{"compound": "W2V2S7Se", "space_group": "#1", "system": "Sb substitutional on vanadium (site 1 of 2), on 1 of 4 sublattice sites", "method": "HISS", "net μ_spin per cell [μ_B]": 3.922, "largest single-site spin moment (m_max) [μ_B]": 1.467}
{"compound": "V4CrMn3", "space_group": "#123", "system": "Mo substitutional on Cr, on 1 of 4 sublattice sites", "method": "HISS", "remark": "doubtful: the average over energy may be far from the value at the Fermi level itself, and can even change the other way", "electronic density of states near the Fermi level (within about 0.4 eV) [states/eV per atom]": 0.324}
{"compound": "Cu2BiInSe4", "space_group": "#121", "method": "HISS", "calculated maximum bandgap in the neighbourhood of the Fermi energy [eV]": 1.831, "calculated energy gap between occupied and unoccupied states [eV]": 1.831}
{"compound": "LiCNS", "space_group": "#62", "system": "(010) facet, t_film = 3.6 Å", "method": "HSE", "ionization potential (IP) [eV]": 7.25}
{"compound": "FePt3Ni3", "space_group": "#160", "method": "PET-OMat-S (machine-learned potential)", "bulk modulus B [GPa]": 208}
{"compound": "Ni2Au3CuSn6", "space_group": "#162", "system": "Ag substitutional on Au (next to 2 Ni and 6 Sn), on 1 of 9 sublattice sites", "method": "r²SCAN", "electronic density of states near the Fermi level (within about 0.4 eV) [states/eV per atom]": 0.387}
{"compound": "In2Ga2S5Se", "space_group": "C2", "system": "neutral S vacancy (site 1 of 3), 30-atom cell, from the pure elements", "method": "TM", "remark": "doubtful: it includes the strain energy of another functional's geometry", "defect formation enthalpy ΔHf [eV]": 1.53}
{"compound": "Zr3TiSi4O16", "space_group": "C2", "method": "GGA-PBEsol", "remark": "doubtful: it relaxed to a cell whose proportions differ from the given one's by over 8%", "formation energy from the elements [eV atom⁻¹]": -3.10}
{"compound": "CaAuGa", "space_group": "#44", "method": "rMS-RPBEl", "electronic density of states near the Fermi level (within about 0.2 eV) [states/eV per atom]": 0.472}
{"compound": "HgTl", "system": "(110) film, about 11 Å thick", "method": "HSE", "remark": "doubtful", "electronic density of states near the Fermi level (within about 0.2 eV) [states/eV per atom]": 0.408}
{"compound": "InN", "space_group": "F-43m", "system": "Au substituting for In, 1 in 27", "method": "r²SCAN", "lattice parameter a [Å]": 5.001, "avg. dopant–NN distance (4 neighbors) [Å]": 2.215, "volume change per atom [%]": 0.094}
{"compound": "trigonal lutetium trihydride", "system": "neutral vacancy on the H sublattice (next to 6 H and 3 Lu), H-rich environment, 24 atoms per supercell", "method": "OFR2", "remark": "doubtful: it includes the strain energy of another functional's geometry", "defect formation enthalpy ΔHf [eV]": 1.22}
{"compound": "dizirconium silicide (Zr2Si)", "space_group": "#140", "system": "Y substitutional on Zr, with 25% yttrium", "method": "HSE", "electronic density of states near the Fermi level (within about 0.4 eV) [states/eV per atom]": 0.658}
{"compound": "aluminum tantalate (AlTaO4)", "space_group": "#13", "method": "SCAN", "remark": "doubtful: it includes the strain energy of another functional's geometry", "formation energy from the elements [eV atom⁻¹]": -3.25}
{"compound": "Nb10SeO3", "space_group": "Amm2", "method": "rVV10", "remark": "doubtful: the cell and its end members may not have kept one structure", "energy relative to the composition-weighted average of Nb5O2 and Nb5Se2 in their I4/mmm forms [meV atom⁻¹]": 41.19}
{"compound": "CaBiO2I", "space_group": "#107", "system": "(100) facet, t_film = 6.0 Å", "method": "TASK", "CBM depth below vacuum [eV]": 2.46}
{"compound": "RbKMnF6", "space_group": "#216", "system": "(110) facet, t_film = 5.9 Å", "method": "r²SCAN+rVV10", "remark": "doubtful: it includes the strain energy of another functional's geometry", "specific surface energy [J/m²]": 0.24}
{"compound": "ScZnSn", "space_group": "#62", "system": "(010) facet, t_film = 8.6 Å", "method": "HSE", "electronic density of states near the Fermi level (within about 0.2 eV) [states/eV per atom]": 0.438}
{"compound": "Co3PtPd2", "system": "(100) surface slab, about 11 Å thick, orientation given in the ordered crystal's axes, with copper in place of the outermost palladium", "method": "GGA-PBEsol", "average nearest-neighbour interatomic distance [Å]": 2.450, "thickness d from the bottommost to the topmost atom [Å]": 8.961, "nearest-neighbour distance from a substitution site to the rest of the slab [Å]": 2.414}
{"compound": "Nb8Rh", "space_group": "#139", "method": "GGA-PBEsol", "remark": "without LO-TO splitting", "highest Γ-point phonon frequency [cm^-1]": 229}
{"compound": "Ca2PtAl3", "space_group": "#166", "system": "Mg substitutional on Ca, with 25% magnesium", "method": "LAK", "electronic density of states near the Fermi level (within about 0.4 eV) [states/eV per atom]": 0.385}
{"compound": "Sc2Ir3RuAs4", "space_group": "#21", "method": "r²SCAN", "average bond length from Ir to its 4 closest atoms [Å]": 2.453}
{"compound": "C15 PuIr2", "method": "LDA", "electronic density of states near the Fermi level (within about 0.4 eV) [states/eV per atom]": 2.163, "spin polarization P close to the Fermi level [%]": 70.65, "largest single-site spin moment (m_max) [μ_B]": 4.706}
{"compound": "Ba6Ga5N", "space_group": "#167", "system": "Cd substitutional on Ga (4-fold site), on 1 of 10 sublattice sites", "method": "r²SCAN", "electronic density of states near the Fermi level (within about 0.4 eV) [states/eV per atom]": 0.457}